First-principles data

orthorhombic TiFeOs2Al2 (Cmmm) by r2SCAN => formation enthalpy -0.5 eV/atom
ZnMoS4 (I-4) by vdW-DF3-opt2 => formation enthalpy -0.4 eV/atom
NaAlSi (P4/nmm) by r2SCAN => formation enthalpy -0.1 eV/atom
triclinic NbSe3Br (P-1) by r²SCAN+rVV10 => formation enthalpy -0.7 eV/atom